Computed values

Calculations on C on O's site next to C on O's site in monoclinic HfO2 (space group P21/c) (charge +1, spin 1/2, on the O site with 3 Hf at a mean 2.08 Å and the O site with 3 Hf at a mean 2.08 Å, about C1 symmetry, nucleus: C with 1 C at 1.30 Å and 3 Hf at 2.22 to 2.67 Å, part of the defect, 1.3 Å from the atom with the most spin) with HSE06 yield a principal ¹³C hyperfine value (smallest in size) of -15.9 MHz, a principal ¹³C hyperfine value (middle in size) of -18.9 MHz, a principal ¹³C hyperfine value (largest in size) of 55.6 MHz and a core-polarization part of the isotropic ¹³C hyperfine coupling of -25.3 MHz.
With HSE06 on r2SCAN geometries, we obtain for an O atom (bonded to 1 In, 1 Ga and 1 Zn; 3.92 Å from the defect) at an O vacancy (charge 0; the missing O was bonded to 2 In and 2 Zn; nearest metals Zn at 1.5 Å, Zn at 1.9 Å, In at 1.9 Å, In at 2.4 Å and Ga at 3.5 Å) in amorphous InGaZnO$_4$ generated with a cooling rate of 270 K/ps (remark: such values missed their lab check; a learned potential made the glass; the sign means little, as η is near 1) a quadrupole coupling C_Q of ¹⁷O of -5.20 MHz.